{"compound": "(Be, B)-codoped GaSb (10^17.3 and 10^19.2 cm⁻³, respectively) grown at 700 °C with anion share 0.5 under a hydrogen partial pressure of 10^−1 bar and post-annealed at 700 °C", "method": "VASP (PBEsol with hybrid band edges)", "log10 of the holes per cm³": 18.98, "acceptor level [eV]": 0.0101, "log10 of the compensating charge per cm³": 15.81, "supersaturation [eV]": 0.956}
{"compound": "Hf2Ga3Bi", "space_group": "Cmcm", "system": "(010) surface", "method": "DFT (r2SCAN)", "surface energy [J/m²]": 0.59}